Computed values

With GGA-PBE, we obtain for ordered W0.5Mo0.5O2 (I-4m2, tetragonal) (at 5 GPa) a calculated electronic band gap of 0.00 eV.

With GGA-PBE, we obtain for YSc2InN4 (I-4m2) a calculated electronic band gap of 0.75 eV.